First-principles data

Formula, Functional, Result
"cubic ZnGa2O4(111) on top of hexagonal InN(10-10), coincidence cell 2", r2SCAN+rVV10 with HSE06 band edges, E_v(ZnGa2O4) - E_v(InN) -1.97 eV; E_c(ZnGa2O4) - E_c(InN) 1.77 eV
"anti-Ruddlesden-Popper Ca4P2O(101) on top of cubic Si(111), coincidence cell 2", r2SCAN+rVV10 with HSE06 band edges, E_v(Ca4P2O) - E_v(Si) -0.434 eV; E_c(Ca4P2O) - E_c(Si) 0.486 eV
rock-salt MgO(100) on top of cubic RbGeI3(100), r2SCAN+rVV10 with HSE06 band edges, E_v(MgO) - E_v(RbGeI3) -3.43 eV; E_c(MgO) - E_c(RbGeI3) 2.90 eV
"Pm-3m KZnF3(110) on Pm-3m SrTiO3(110), fit 2", r2SCAN+rVV10 with HSE06 band edges, E_v(KZnF3) - E_v(SrTiO3) -1.89 eV; E_c(KZnF3) - E_c(SrTiO3) 1.15 eV
orthorhombic Ag2GeS3(100) on top of tetragonal HfO2(101), r2SCAN+rVV10 with HSE06 band edges, E_v(Ag2GeS3) - E_v(HfO2) 1.89 eV; E_c(Ag2GeS3) - E_c(HfO2) -2.79 eV
orthorhombic Ag3PS4(110) on top of hexagonal AlN(10-10), r2SCAN+rVV10 with HSE06 band edges, E_v(Ag3PS4) - E_v(AlN) 1.21 eV; E_c(Ag3PS4) - E_c(AlN) -2.13 eV
rhombohedral Al2O3(01-12) on top of HfO2(001) (Pbca), r2SCAN+rVV10 with HSE06 band edges, E_v(Al2O3) - E_v(HfO2) -0.282 eV; E_c(Al2O3) - E_c(HfO2) 1.90 eV
hexagonal ZnO(10-10) on top of orthorhombic Ag3AsS4(110), r2SCAN+rVV10 with HSE06 band edges, E_v(ZnO) - E_v(Ag3AsS4) -1.02 eV; E_c(ZnO) - E_c(Ag3AsS4) -0.0875 eV
wurtzite-stannite Cu2MgSiSe4(110) on top of orthorhombic CaH2(100), r2SCAN+rVV10 with HSE06 band edges, E_v(Cu2MgSiSe4) - E_v(CaH2) 0.659 eV; E_c(Cu2MgSiSe4) - E_c(CaH2) -1.35 eV
lorándite TlAsS2(001) on top of cubic InP(100), r2SCAN+rVV10 with HSE06 band edges, E_v(TlAsS2) - E_v(InP) -0.814 eV; E_c(TlAsS2) - E_c(InP) -0.0400 eV
P41212 TeO2(110) on I-42d CaGeN2(110), r2SCAN+rVV10 with HSE06 band edges, E_v(TeO2) - E_v(CaGeN2) -1.58 eV; E_c(TeO2) - E_c(CaGeN2) -1.47 eV
cubic MgS(100) on top of tetragonal CaMoO4(001), r2SCAN+rVV10 with HSE06 band edges, E_v(MgS) - E_v(CaMoO4) 2.65 eV; E_c(MgS) - E_c(CaMoO4) 1.67 eV